When triclinic Ba15 Ir4 Lu15 O45 Sc1 [P1] is calculated with HSE, the calculated E_gap with SO coupling is 2.83 eV.

When Cu4MgBeSi2Te8 [P-4] is calculated with HSE, the calculated E_gap with SO coupling is 1.15 eV.

We ran HSE06+D3 on triclinic Ga2 H4 Mg1 O8 Pb1 [P-1] and found that its calculated E_gap with SO coupling is 3.59 eV, its density is 5.89 g/cm³ and its energy relative to the most stable decomposition products is 22 meV per atom.

When triclinic Bi8 Ge1 O32 V7 [P1] is calculated with HSE, the calculated E_gap with SO coupling is 1.30 eV.